First-principles data

- dipolar dissociation (DD) channel e⁻ + AsH2(SH) → H⁻ + [AsH(SH)]⁺ + e⁻ (gas phase): PBE0-D3(BJ)//ωB97X-D3(BJ) (remark: not checked against measurements) thermochemical threshold at 0 K 10.30 eV
- low-density a-InGaZnO4 model with ρ = 5.53 g·cm⁻³, Zn atom (bonded to 4 O; 3.33 Å from the defect) at an O vacancy (charge 0; the missing O was bonded to 1 In, 1 Ga and 1 Zn; nearest metals Zn at 2.2 Å, In at 2.2 Å, Ga at 2.6 Å, Zn at 3.2 Å and Zn at 3.3 Å): HSE06 on r²SCAN geometries (remark: such values missed their lab check; a learned potential made the glass; it may ionize in a larger cell) zinc-67 quadrupolar coupling C_Q 8.1 MHz
- Mn + Fe system (two neutral atoms in free space), lowest electronic state found, head-on collision, by centre-of-mass energy: scalar-relativistic MP2 (remark: not checked against measurements; far from CCSD(T), as second order isn't enough) distance of closest approach r_0 at E = 10 eV 1.198 angstrom, distance of closest approach r_0 at E = 30 eV 1.072 angstrom
- B2H6 on the hydroxylated (111) surface of cubic bixbyite Y2O3, 3.1 bridging OH nm⁻², coverage 0.52 per nm², reacted: split into BH4 (on Y) and BH2 (on O), 2 B-H bonds opened: HSE06-D3//r²SCAN+rVV10 (remark: not checked against measurements; other products may be lower) E_ads for reactive adsorption from the gas phase (negative if exothermic) -2.60 eV
- a parallel bilayer of MoS2 in AbA AbA stacking, at +4% biaxial strain, sites lettered from the bottom, anions in capitals: rev-vdW-DF2 (remark: not checked against measurements; sensitive to the choice of valence shells) total energy relative to the AbA BcB configuration 82.93 meV per unit cell, interlayer separation measured between the facing planes of atoms 3.634 angstrom
- Ag (Fm-3m), Cd on Ag's site at the top of the slip by 1/6[11-2] on (111): RPBE on r²SCAN geometries (remark: not checked against measurements) segregation energy at the site closest to the fault plane (negative = bound) -0.017 eV
- platinum, Si on a lattice site: RPBE (remark: the same calculation in PBEsol missed its lab check) one third of the trace of the isotropic elastic dipole tensor, Tr(P)/3 (positive if the defect expands the lattice) -4.3 eV
- O at the Σ3 (110) twist grain boundary in bcc Mo, interstitial, 2.37 solute atoms per nm²: LAK + Landauer transport (remark: the same calculation in r2SCAN missed its lab check on pure metals' clean boundaries; may not be converged) added area-specific resistance vs. the undoped boundary 0.219 fΩ m², area-normalized resistance 1.01 fΩ m², mean electron reflectivity 52.9 %, Landauer conductance divided by cross-sectional area 0.5235 ×10¹⁵ S/m²
- the reaction CoCp(CO)2(g) + 4 SiH2I2(g) → CoSi2(s) + CpH(g) + 2 SiI4(g) + 2 CO(g) + 7/2 H2(g): RPBE//rev-vdW-DF2 (remark: this method missed its lab check, putting depositions too far uphill) reaction energy from total electronic energies 0.49 eV, ΔG at 200 °C with each gas at 1 bar -1.35 eV, ΔG at 300 °C with each gas at 1 bar -1.70 eV, ΔG at 400 °C with each gas at 1 bar -2.05 eV
- clean GaN(0001)-2×2 with Ga adatoms, strained by −3.0% in its plane, neutral Al atom on Ga's site, 0.99 nm² cell: r²SCAN+rVV10 (remark: this method missed its lab check) segregation energy from the fifth atomic layer to an adatom's place (negative if favourable) 2.34 eV, segregation energy from the fifth atomic layer to the top atomic layer (a site that bears an adatom) (negative if favourable) 0.64 eV, segregation energy from the fifth atomic layer to the top atomic layer (a threefold site) (negative if favourable) 0.35 eV, E_seg (atomic layer 5 → 3, negative if favorable) -0.08 eV
- the second transition state in the aqueous cleavage of the Ta-O bond of TaO(OH)2-OTaO(OH)2 (a cluster model of Ta2O5) by H3PO4, 3 further explicit waters, etchant at 1 mol/L, a path on which the metal first binds the new group; at this point: 2 H transfers: ωB97M-V/SMD//B3LYP-D4 Wiberg bond index of the Ta–O bond to the leaving group 0.55, central Ta atomic charge (IAO) 1.95 e, intrinsic atomic orbital (IAO) charge of the departing oxygen -0.83 e
- AlFI3 on Al-terminated Al3Ti(110): rev-vdW-DF2 smallest bond length between F of the adsorbate and Al of the surface 1.94 angstrom, smallest bond length between I of the adsorbate and Al of the surface 3.06 angstrom, Al–F bond length in the adsorbate 1.76 angstrom, maximum Al–I bond distance in the adsorbate 2.59 angstrom
- gaseous [Sr(OEt)2]2: PBE0-D3(BJ) molecular dipole 9.50 D, highest occupied molecular orbital (HOMO) energy -5.50 eV, calculated HOMO/LUMO gap, ΔE_H-L 4.17 eV, ZPE 724.2 kJ mol⁻¹, S°_298 704 J/(mol K), harmonic wavenumber of the most intense infrared absorption 1174 cm^-1
- a free-standing (10-10) film of 6 cation layers cut from wurtzite (P63mc) GaN, 2×1 cell, with 2 H2O taken up on each face per 33 Å² cell: r²SCAN+rVV10 (remark: not checked against measurements) cation interlayer relaxation Δd_1,2 vs. bulk (counted from the surface inward, top and bottom averaged) 0.2 %, cation interlayer relaxation Δd_2,3 vs. bulk (counted from the surface inward, top and bottom averaged) -0.1 %, cation interlayer relaxation Δd_3,4 vs. bulk (counted from the surface inward, top and bottom averaged) -0.1 %
- gaseous Rh(SiH3), name: (silyl)rhodium: binary-encounter-Bethe (BEB) theory on Hartree-Fock orbitals with an ωB97M-V threshold (remark: not checked against measurements; Hartree-Fock's electronic state may differ from DFT's) total electron ionization cross section at 70 eV 10.3 Å², total electron ionization cross section at 100 eV 9.85 Å², total electron ionization cross section at 200 eV 7.71 Å², total electron ionization cross section at 500 eV 4.52 Å², total electron ionization cross section at 1000 eV 2.74 Å²
- an adlayer of CO on Co/Si-terminated CoSi(100), 1.17 nm² cell: optB88-vdW//rev-vdW-DF2 (remark: not checked against measurements; a forced packing, past saturation) coverage-averaged adsorption energy at 13.7/nm², per adsorbate, negative when stable -0.82 eV, coverage-averaged adsorption energy at 15.4/nm², per adsorbate, negative when stable -0.54 eV